Mg$_2$GaPN$_4$ (space group Pc, #7) was studied in r2SCAN+rVV10, where its STH binding energy equals 0.15 eV and its STH level depth equals 0.67 eV.